Simulation summary

r2SCAN run on Pd2NiTe4 (C2/m), manganese replacing palladium, 1 in 8 finished: N(E) within ~0.4 eV of EF = 0.556 states/eV per atom, near-EF spin polarization = 2.15 %, total spin moment per cell = 3.474 Bohr magnetons, highest spin moment of any atom = 4.080 Bohr magnetons